| compound | symmetry | case | theory | remark | result | experiment |
|---|---|---|---|---|---|---|
| GaAl4As5 | Imm2 | - | DFT-PBE | doubtful | CBM effective mass 0.33 m_0 | - |
| Tl2BiSbSe4 | C2/m | (010) surface, 8.4 Å film | DFT-PBEsol | - | nearest-neighbor distance averaged over all atoms 2.774 Å; separation of the film's two opposite outermost atomic planes 6.635 Å; min. internuclear distance 2.614 Å | - |
| NiAs-type IrSn (11-20) | - | 8.1 Å film | DFT-PBE | - | nearest-neighbor distance averaged over all atoms 2.650 Å; separation of the film's two opposite outermost atomic planes 6.070 Å; min. internuclear distance 2.634 Å | - |
| InGaSc2O6 | R3 | - | DFT-PBEsol | - | formation energy -2.7 eV per atom | - |
| Al3P2As | Imm2 | - | DFT-PBE | - | calculated VBM–CBM gap 1.5 eV | - |
| Si-II (001) | - | 22.4 Å film | SCC-DFTB (tight binding) | - | calculated VBM–CBM gap 0.0 eV | bulk Si (Fd-3m): band gap 1.11 eV (300 K) |
| AlInGa4As6 (010) | Cm | 18.2 Å film | DFT (LDA) | doubtful: it includes the strain energy of another functional's geometry | surface formation energy 0.8 J/m2 | - |
| CoNi2Si6 | Immm | - | DFT-PBEsol | - | calculated VBM–CBM gap 0.0 eV | - |
| TaNbO5 | Pmm2 | titanium on the niobium site (site 1 of 2), 1 in 4 | DFT-PBE | - | ΔE_sub 1.3 eV | - |
| Ba2MnFeO6 | P4/mmm | - | DFT-PBEsol | - | cell parameter a 3.887 Å; unit cell dimension c 7.773 Å | - |
| Sn4SeS7 | P3m1 | isolated sheet, 1 layer | HSE06@PBE | doubtful | EA 4.9 eV | - |
| vacancy-ordered double perovskite Cs2TeI6 | - | - | PW91 | doubtful: it includes the strain energy of another functional's geometry | formation energy -1.0 eV per atom | - |